Computed values

compound  case  theory  remark  result
clean InP(001)-2×4 with mixed dimers  neutral Be atom on In's site, 2.77 nm² cell  r2SCAN+rVV10  includes a rearrangement of the surface  mean length of the Be atom's bonds to the host (in the second atomic layer (a fourfold site next to one cation)) 2.16 Å
AlN(10-10) clean surface  reaction Be (adatom) + Al (top layer) → Be (top layer) + Al (adatom) (incorporation of an adatom), 1.23 nm² cell  r2SCAN+rVV10  -  d_avg(Be–host) for the Be adatom's bonds 2.30 angstrom; mean Be-host bond distance (Be in the surface layer) 1.68 angstrom